Computed values

BaCuZnP2 (space group #12) / r2SCAN / states at the Fermi level per eV per atom of its element (Ba 5d): 0.12 / states at the Fermi level per eV per atom of its element (Cu 3d): 0.26 / states at the Fermi level per eV per atom of its element (Zn 3d): 0.022 / states at the Fermi level per eV per atom of its element (P 3p): 0.48
ZnGa2Sn2 (space group #127) / r2SCAN / states at the Fermi level per eV per atom of its element (Zn 3d): 0.008 / states at the Fermi level per eV per atom of its element (Ga 4s): 0.063 / states at the Fermi level per eV per atom of its element (Ga 4p): 0.40 / states at the Fermi level per eV per atom of its element (Sn 5s): 0.069 / states at the Fermi level per eV per atom of its element (Sn 5p): 0.41
LaNi4Sn6 (space group #42) / r2SCAN / states at the Fermi level per eV per atom of its element (La 5d): 0.56 / states at the Fermi level per eV per atom of its element (La 4f): 0.11 / states at the Fermi level per eV per atom of its element (Ni 3d): 0.51 / states at the Fermi level per eV per atom of its element (Sn 5s): 0.082 / states at the Fermi level per eV per atom of its element (Sn 5p): 0.29
SrRhIrSn2 (space group #129) / r2SCAN / states at the Fermi level per eV per atom of its element (Sr 4d): 0.37 / states at the Fermi level per eV per atom of its element (Rh 4d): 0.62 / states at the Fermi level per eV per atom of its element (Ir 5d): 0.28 / states at the Fermi level per eV per atom of its element (Sn 5s): 0.046 / states at the Fermi level per eV per atom of its element (Sn 5p): 0.41